Computed values

compound  space group  case  method  remark  result
W(Te0.9335S0.0665)2  #194  random-alloy phase  r2SCAN+rVV10  -  energy of formation -0.13 eV/atom
AgCuCdGeSe4  #82  H_i, at the chemical potential limit most favorable to the defect  r2SCAN+rVV10 with HSE06 band edges  -  formation energy with Fermi level in mid gap 1.39 eV
PtP2O6  #53  N_O, 4g site at (0.25, 0.35, 0.25)  r2SCAN with HSE06 band edges  further charges may be stable  unpaired electrons (charge 0) 1; unpaired electrons (charge -1) 0.00
La3InO6  Cmc21  Cl on O's site, site 4a at 0 0.47 0.73, in the growth that favours it most  r2SCAN with HSE06 band edges  -  formation energy with Fermi level at valence band top (charge +1) -1.38 eV; formation energy with Fermi level at valence band top (charge -1) 5.40 eV
Mg3Pd4In (114)  #139  terminated by Mg3Pd4In over Mg3Pd4In  r²SCAN  -  surface energy 1.14 J/m2
Sr3Pt2In2  #57  -  r²SCAN  -  volume 27.9 Å³/atom
Ba12Cl5F19 (11-20)  #189  terminated by 2 F over 2 Cl, from the bulk band edges  r²SCAN  -  electron affinity 0.90 eV
Cu2Ge0.467Sn0.533Te3  #44  random-alloy phase  r2SCAN+rVV10  -  energy of formation -0.12 eV/atom